Simulation summary

r2SCAN+U run on V25O32 [P1] finished: B_0 = 178 GPa
DFT (r2SCAN) run on Ti2TaC3 [Immm], (103) surface plane finished: surface energy = 1.69 J/m^2
r2SCAN+rVV10 run on ordered GaSb0.75As0.25 [I-42m], (110) surface plane finished: surface energy = 0.71 J/m^2
hybrid DFT (HSE06) run on InGaSe3 [P6_1] finished: computed direct band gap = 2.32 eV
DFT (r2SCAN) run on Ru3Rh5 [Pmm2] finished: B_0 = 302 GPa
DFT (PBEsol) run on Sc3Se2S [Immm] finished: B_0 = 94 GPa
DFT (r2SCAN) run on Ni5Si2 [Cccm], (110) surface plane (remark: on (110), O next to Si, H to Ni) finished: dissociative adsorption barrier of gas-phase H2O (r2SCAN) = 0.46 eV, dissociation barrier of adsorbed H2O (r2SCAN) = 1.13 eV, H2O dissociation TS energy (r2SCAN) = 0.456 eV
DFT (r2SCAN) run on LiMoS2 [P-1] finished: modulus of elasticity in shear = 57 GPa, elastic modulus = 139 GPa